Computed values

- CdZnCl4, sheet, +2% biaxial strain in its plane: HSE theoretical minimum direct band gap 5.385 eV
- GeMoTe3, 2D sheet: GGA-PBEsol (remark: doubtful) magnetic moment 0.00 μB per atom
- PbCu2O2 [I41/amd]: GGA-PBE (remark: doubtful) directionally averaged hole effective mass (harmonic mean) 1.028 m_0
- Ag2FBr [Pmmn]: GGA-PBE atomic volume 20.0 Å³ per atom